DFT results

Within HSE06, GaInPSb (Pmm2, No. 25) is found to have a theoretical smallest direct gap of 0.544 eV. LaTlSe2 (R-3m) was studied in HSE06, where its theoretical smallest direct gap equals 2.757 eV. Sr<sub>4</sub>As<sub>2</sub>ClBr (P2/m, No. 10) (+2% biaxial strain in the (100) plane) was studied in HSE06, where its theoretical smallest direct gap equals 2.067 eV. Within HSE06, TlNO<sub>3</sub> (R3m, No. 160) (on the lattice of KNO3) is found to have a theoretical smallest direct gap of 4.282 eV. Within HSE06, SrGeTe2 (R-3m) (on the lattice of CaGeTe2) is found to have a theoretical smallest direct gap of 2.151 eV. Within r²SCAN, Ba3STe2 (P-3m1) is found to have a theoretical smallest direct gap of 2.286 eV. Within vdW-DF3-opt1, BaLiP (P4/nmm, No. 129) (on the lattice of LiBaAs) is found to have a theoretical smallest direct gap of 0.313 eV. Within HSE12s, Mg2PbGeN4 (Pmn21) is found to have a theoretical smallest direct gap of 1.974 eV.